We ran HSE06+BSE on actinium sesquioxide (Ac2O3) (P-3m1) (ε_biax = -3% in the (0001) plane, all other strains zero) and found that its RI at 589 nm (incl. excitons) is 2.196.
When HfSn2O6 (P-31m) is calculated with G0W0+BSE, the RI at 589 nm (incl. excitons) is 2.062.
When 2H-ScCuO2 (P63/mmc) (+3.6% shear strain between [1-100] and [11-20]) is calculated with HSE06+BSE, the RI at 589 nm (incl. excitons) is 2.500.
We ran G0W0+BSE on Ge3Si3N8 (R3) (+1.5% uniaxial strain along [0001]) and found that its RI at 589 nm (incl. excitons) is 2.183.
When lithium metatantalate (LiTaO3) (Pnma) (at p = 6 GPa) is calculated with HSE06+BSE, the RI at 589 nm (incl. excitons) is 2.327. Measurements on LiTaO3 (R3c) at ambient pressure find a refractive index of 2.1834 (single crystal, at 600 nm).
When BaAt2 (P-3m1) is calculated with HSE06+BSE, the RI at 589 nm (incl. excitons) is 2.245.
We ran HSE06+BSE on Hf3ZrO8 (Pm) and found that its RI at 589 nm (incl. excitons) is 2.355.
We ran HSE06+BSE on carbon (C) (C2/m) (-1% [100] uniaxial strain) and found that its RI at 589 nm (incl. excitons) is 2.450. Measurements on unstrained C (diamond, Fd-3m) find a refractive index of 2.417 (visible light).
We ran HSE06+BSE on BaAl2In2O7 (P63/m) (at p = 4.5 GPa) and found that its RI at 589 nm (incl. excitons) is 1.847.
When LuHI2 (P63/mmc) (+1.6% strain along the [11-20] axis, no transverse cell relaxation) is calculated with HSE06+BSE, the RI at 589 nm (incl. excitons) is 2.576.
When cadmium dibromide (CdBr2) (I-42d) is calculated with G0W0+BSE, the RI at 589 nm (incl. excitons) is 1.964. As measured, CdBr2 (R-3m) has a refractive index of 2.027 (at 589 nm, middle principal value).
When LiH3NI (P21) is calculated with HSE06+BSE, the RI at 589 nm (incl. excitons) is 1.915.